Calculated properties

N at an interstitial site (N_i) in baddeleyite-type hafnium(IV) oxide (total spin moment of 0 μB in the +3 charge state and 1 μB in the +2 charge state) was studied in DFT (r2SCAN) (remark: a lower electronic state was found; such values missed their lab check), where its lattice relaxation energy in charge state +3, starting from the relaxed structure of charge state +2 equals 0.97 eV, its electron–phonon coupling strength (Huang–Rhys factor) in charge state +3, from the geometry of charge state +2 equals 23, its effective vibrational energy ħΩ of the charge +3 state along the +3/+2 configuration coordinate equals 34 meV, its lattice relaxation energy in charge state +2, starting from the relaxed structure of charge state +3 equals 1.21 eV, its electron–phonon coupling strength (Huang–Rhys factor) in charge state +2, from the geometry of charge state +3 equals 30 and its effective vibrational energy ħΩ of the charge +2 state along the +3/+2 configuration coordinate equals 35 meV.
Within r²SCAN+rVV10, the etch step (*Si)SiBr3 + Br(g) → *Si• + SiBr4(g) (Br• breaking the last Si-Si back bond) on Si(111), with one H on each top Si atom (1.15 nm² cell) (remark: this method missed its lab check on barriers; a barrierless path may exist; its electronic state is in doubt; semilocal DFT tends to lower or remove radicals' barriers) is found to have a ΔE‡ relative to the adsorbed state of 0.39 eV, a reverse activation barrier relative to the adsorbed products of 1.35 eV and an overall activation barrier including product desorption (maximum energy increase from any state to a subsequent one) of 0.39 eV.
Within DFT (r2SCAN), off-center F on Al's site in niobium trialuminide (space group I4/mmm, #139) (Wyckoff position 2b (Al), D0_22 phase) (remark: not checked against measurements) is found to have a ΔE_f relative to the most stable F site (Al-rich limit set by E_f = 0 for a native defect) of 3.61 eV, a ΔE_f relative to the most stable F site (Nb-rich limit set by E_f = 0 for a native defect) of 0.04 eV and a relative formation energy of F (most stable site = 0) at chemical potentials midway between the two limits of 1.42 eV.
Mg-site Fe (Fe_Mg) in B1 magnesium monoxide (most favourable atomic arrangement for each defect charge) was studied in hybrid DFT (HSE06) (remark: not checked against measurements), where its defect relaxation volume in charge state +1 at E_F = E_VBM equals 0.5 Å3 and its relaxation volume in charge state +1 with the Fermi level at the conduction band minimum equals 10.8 Å3.
Within r²SCAN+rVV10//rev-vdW-DF2, MoCp(CO)2(NO) adsorbed on Mo(110) precovered with 11.4 O per nm² (slab area 1.75 × 10⁻¹⁴ cm² per cell) (remark: the same calculation in rev-vdW-DF2 missed its lab check on clean surfaces; the layer rearranges into a higher form than its reference, and a lower one may exist; an adsorbed state may be short-lived; it may split as it lands; the layer has a lower arrangement that the search missed) is found to have an adsorption energy difference from the bare surface (positive if weaker) of 3.19 eV.
The H–N complex (H_i–N_i) in 4H-carborundum (total spin moment of 1 μB in the +1 charge state and 0 μB in the 0 charge state) was studied in DFT (r2SCAN) (remark: such values missed their lab check), where its lattice relaxation energy in charge state +1, starting from the relaxed structure of charge state 0 equals 0.41 eV, its electron–phonon coupling strength (Huang–Rhys factor) in charge state +1, from the geometry of charge state 0 equals 4.8, its effective vibrational energy ħΩ of the charge +1 state along the +1/0 configuration coordinate equals 79 meV, its lattice relaxation energy in charge state 0, starting from the relaxed structure of charge state +1 equals 0.45 eV, its electron–phonon coupling strength (Huang–Rhys factor) in charge state 0, from the geometry of charge state +1 equals 5.0 and its effective vibrational energy ħΩ of the charge 0 state along the +1/0 configuration coordinate equals 85 meV.
the gas-phase dissociation TiOBr⁺ → TiBr + O⁺ was studied in ωB97M-V//ωB97X-D3(BJ) (remark: not checked against measurements; unsure, as CCSD(T) disagrees), where its D(0 K) equals 12.54 eV.
a free-standing (100) slab of antipolar orthorhombic (Pbca) Hf0.5Zr0.5O2 with 6 cation layers (indexing basis (a, b, c) = (10.0, 5.2, 5.1) Å, interleaved Hf and Zr planes, ε_∥ = -1.5% (biaxial), both faces bare) was studied in HSE06 on r²SCAN+rVV10 geometries (remark: not checked against measurements), where its surface energy per unit area (mean of both faces, relative to the equally strained crystal) equals 1.92 J/m2, its formation energy from unstrained monoclinic (P21/c) bulk equals 588.4 meV per cation, its energy of the equally strained parent crystal relative to the unstrained bulk monoclinic (P21/c) phase equals 74.5 meV per cation and its unsigned vacuum potential jump ΔV_vac between opposite faces equals 0.32 eV.
Within B2GP-PLYP-D3(BJ)//ωB97X-D3(BJ), the reaction BiOF(g) + e⁻ → BiO⁺(g) + F(g) + 2e⁻ (remark: not checked against measurements) is found to have a thermochemical reaction threshold ΔE(0 K) of 11.90 eV.
Within r²SCAN+rVV10, a C atom (bonded to 3 H and C; one of 2 alike) of intact adsorbed AlMe2(OiPr) on (0001) face of low quartz (α-SiO2), terminated by geminal silanols at 9.7 per nm² (adsorption density 0.70 nm⁻²) is found to have a carbon–hydrogen bond length of 1.09 Å, a C–C bond length of 1.52 Å and a height relative to the topmost heavy atom of the surface before adsorption of 2.8 Å.
As in place of one Ti atom in the top plane of the Si/Ti-terminated C54-TiSi2(131) surface (a < b < c setting) was studied in BEEF-vdW on rescaled rev-vdW-DF2 geometries (remark: the same calculation in rev-vdW-DF2 missed its lab check on pure metals; metastable, as the impurity lies lower away from the site), where its formation energy of substitutional As at the Ti site relative to AsH3(g) − 3/2 H2(g) and Ti(s) equals 0.54 eV and its impurity segregation energy, E(this site) − E(same site type 4.6 Å deep) equals -2.86 eV.
monolayer GaSe-type AlS on a polar monolayer of CuInP2S6 (√3×√3 on 1×1 cells, rotated by 30°, the polar layer strained to fit, the polar layer's dipole away from GaSe-type AlS, which lies on its side without the Cu) was studied in optB86b-vdW (remark: not checked against measurements), where its valence band offset (GaSe-type AlS's edge minus the polar layer's) equals 0.109 eV, its valence band edge of GaSe-type AlS relative to the vacuum below the polar layer equals -5.919 eV, its conduction band offset (GaSe-type AlS's edge minus the polar layer's) equals 0.653 eV and its conduction band edge of GaSe-type AlS relative to the vacuum below the polar layer equals -3.838 eV.